First-principles data

According to r²SCAN, monoclinic intermetallic ScPt2Ga2 (P21/m) has an ε1 at 633 nm of 5.8 and an imaginary part of the relative permittivity at 633 nm of 17.

At the r²SCAN+rVV10 level, C14H10S5 (P-1) shows a mh at 19° to the (100) plane normal of 1.1 m_0, a hole effective mass along a direction 12° from [111] of 3.5 m_0 and a hole effective mass along a direction 15° from [11−1] of 5.8 m_0.

At the r²SCAN level, beta-FeHTi (Pmma) shows a mean Bader charge on titanium atoms of 1.34 e, a mean Bader charge on iron atoms of -0.76 e and a mean Bader charge on hydrogen atoms of -0.58 e.

According to r²SCAN+U, cubic bismuth copper nickel oxide BiCu3Ni4O12 (Im-3) has a volume magnetization μ0M of 0.25 T and a spin polarization at EF of 99 %.